r2SCAN+rVV10 run on monoclinic (P21/c) ZrO2 with Sn on 3.12% of the cation sites and uncompensated vacancies on 1.56% of the O sites, stress-free, one quasi-random Zr31SnO63 cell (remark: not checked against measurements) finished: energy difference from the polar Pca2_1 phase, E − E(Pca2_1) = -22.5 meV per formula unit